First-principles data

When the aqueous SnF3-OSn(OH)3 + H2O2 reaction (Sn–O cleaved, etchant O–O bond preserved, SnO2 cluster model) (3 added explicit waters, c(etchant) = 1 mol/L, via initial addition of the new group to the metal) is calculated with r²SCAN-D4/SMD//B3LYP-D4 (remark: this method missed its lab check; the change with temperature is unreliable; the metal has fewer neighbors than in many solids, so may react far more easily than its film; the metal may hold too few waters; ωB97M-V's barriers on metals are below measured ones; forms with a further bridge, which can be much lower, were left out), the common logarithm of the transition-state theory (TST) rate per bond per second in 1 molar etchant at 80 °C is 4.1. When diffusion of the pair of substitutional S and a vacancy on Al sites along the coincidence interface of Al3Sc(111) with N-terminated WC-type TaN(0001) (matched at 1:4 surface cells, rotated by 0°, TaN strained by -1.6% and -1.6%) is calculated with PBEsol (remark: the same calculation in r2SCAN missed its lab check; an idealized interface), the energy of the defect at the boundary minus that of the same defect in bulk Al3Sc is -0.75 eV. We ran r²SCAN molecular dynamics on one impact of a neutral 5 eV F atom on Si(100)-2×1 fully covered by F-Si-Si-F dimers (normal incidence at 0 K, aimed 0.1 Å off the highest Si, the path missing an F 1.5 Å above the top by 0.59 Å and a top-level Si by 0.10 Å) (remark: the total energy wasn't well conserved; one trajectory, not a mean) and found that its maximum recoil energy E_r,max of Si slab atoms is 2.57 eV and its maximum recoil energy E_r,max of F slab atoms is 3.32 eV. We ran r²SCAN with a full core hole on an O atom (neighbours Zn at 1.90 Å (which has 4 O), Zn at 1.93 Å (4 O), Zn at 1.95 Å (4 O), Zn at 1.97 Å (4 O)) in amorphous oxide of In and Zn in the atomic ratio 1:5 (defect-free quenched configuration #5, spectral broadening 1 eV, measured ZnO peak used as the energy calibration standard) (remark: such values missed their lab check; a learned potential made the glass) and found that its O K-edge absorption threshold (taken at a cross-section of 0.25 Mb) is 532.39 eV, its center of gravity of the O K-edge absorption from 528 to 548 eV is 539.19 eV, its energy position of peak 1 of 3 in the O K-edge X-ray absorption near-edge structure is 537.1 eV, its photon energy of O K-edge absorption peak 2 of 3 is 543.8 eV and its energy of the 3rd of 3 peaks in the O K-edge XAS spectrum is 547.0 eV. When a Si atom (bonded to 4 O) of intact adsorbed Si(OEt)4 on Mo(110) with half a monolayer of O adsorbed at three-fold hollows in a (2×1) pattern (θ = 0.89 nm⁻²) is calculated with r²SCAN+rVV10 (remark: at best metastable, as a reacted form is lower), the minimum Si–O bond length is 1.61 Å, the maximum bond distance r_max(Si–O) is 1.67 Å and the perpendicular height above the outermost heavy atom of the adsorbate-free substrate is 2.3 Å. When a defect pair of N substituting for O and N substituting for O in rutile tin dioxide in #136 (charge +1, spin 1/2, about C1 symmetry, nucleus: O with 3 Sn at 2.04 to 2.10 Å, 2.68 Å from the atom with the most spin) is calculated with HSE06 (remark: this charge is never the stable one), the principal component of A(¹⁷O) with the smallest absolute value is -9.17 MHz, the principal component of A(¹⁷O) with the second-largest magnitude is 11.3 MHz, the oxygen-17 hyperfine interaction tensor eigenvalue farthest from zero is 12.6 MHz and the core-polarization contribution to the ¹⁷O isotropic hyperfine coupling constant is 5.37 MHz. We ran r²SCAN on the 102 O atoms in amorphous oxide of In and Zn in the atomic ratio 5:1 (no defects, quench #3) (remark: such values missed their lab check; a learned potential made the glass) and found that its mean absolute ¹⁷O NQCC (C_Q) over all O nuclei is 2.86 MHz, its mean oxygen-17 quadrupolar coupling magnitude C_Q for the 27 atoms with 3 metal nearest neighbours is 4.29 MHz and its mean oxygen-17 quadrupolar coupling magnitude C_Q for the 73 atoms with 4 metal nearest neighbours is 2.34 MHz. When the recoil ejection of H from the surface of fluorinated monoclinic HfO2(001), with 7.6 bridging F per nm², then modified (added HF: 0.9 per nm²) (momentum imparted along the outward normal to H lying 0.04 Å below the uppermost atom and held to the surface by 1 H-O bond, 1.06 nm² surface cell at 0 K) is calculated with HSE06 on r²SCAN geometries (remark: not checked against measurements), the vertical dissociation energy for removing a neutral hydrogen atom at fixed geometry is 5.50 eV.